Computed values

cubic NaBaHgAs (space group F-43m) | PBEsol (remark: doubtful) | harmonic mean of the directional hole effective masses 1.213 m_e
orthorhombic LaInSe2 (space group Pmn21) | LAK | harmonic mean of the directional hole effective masses 0.391 m_e
tetragonal MgAg2GeS4 (space group I-4) | r2SCAN (remark: doubtful) | harmonic mean of the directional hole effective masses 0.839 m_e
monoclinic CsTlIn2Cl4 (space group P2/m) | PBEsol (remark: doubtful) | harmonic mean of the directional hole effective masses 1.218 m_e
orthorhombic CsRbLi2I4 (space group Imm2) | r2SCAN (remark: doubtful) | harmonic mean of the directional hole effective masses 0.993 m_e
orthorhombic B4P2AsSb (space group Amm2) | GFN1-xTB (tight binding) | harmonic mean of the directional hole effective masses 0.199 m_e | shear modulus (VRH average) 113.7 GPa | VRH-averaged elastic modulus E 270.9 GPa | Poisson's ratio from the Hill-averaged bulk and shear moduli 0.191 | estimated Vickers hardness (empirical correlation) 17.17 GPa
trigonal InAl2P2As (space group P3m1) | r2SCAN | harmonic mean of the directional hole effective masses 0.288 m_e
tetragonal VTiTaO6 (space group P42nm) | HSE06 (remark: doubtful) | harmonic mean of the directional hole effective masses 2.194 m_e
monoclinic V2CdCl6 (space group C2/m) | HSE06+D3(BJ) (remark: not the ground state; doubtful) | harmonic mean of the directional hole effective masses 5.871 m_e
tetragonal K2TiBr4Cl2 (space group I4/mmm) | r2SCAN+rVV10 (remark: doubtful) | harmonic mean of the directional hole effective masses 0.994 m_e
triclinic Sc4La3BiO12 (space group P1) | r2SCAN | harmonic mean of the directional hole effective masses 3.207 m_e | shear modulus (VRH average) 74.81 GPa | VRH-averaged elastic modulus E 189.7 GPa | highest Gamma-point phonon wavenumber of the calculated cell 693.6 cm-1 | formation energy referenced to the Cc phases of ScBiO3 and ScLaO3 7.253 meV per atom | Poisson's ratio from the Hill-averaged bulk and shear moduli 0.268
K2LiI2Br (space group Immm) | PBEsol+D3(BJ) | harmonic mean of the directional hole effective masses 1.446 m_e